PET-OMat-S (machine-learned potential) predicts that Mo3WO12 in P1 has a modulus of rigidity (Hill average) of 30.32 GPa, an E_Hill of 73.06 GPa, a maximum phonon frequency at Γ (simulation cell) of 964.8 cm^-1, an energy relative to the composition-weighted average of WO₃ and MoO₃ in their P21/c forms of 8.958 meV per atom, a polycrystalline Poisson's ratio ν (Hill average) of 0.205 and a polycrystalline longitudinal sound velocity of 4.076 km s⁻¹.